A substitutional Sn atom (Sn_Co) in face-centered cubic Co was studied in GGA-PBEsol, where its local moment on the solute equals -0.1 μB and its change in the total moment from the defect equals -3.9 μB.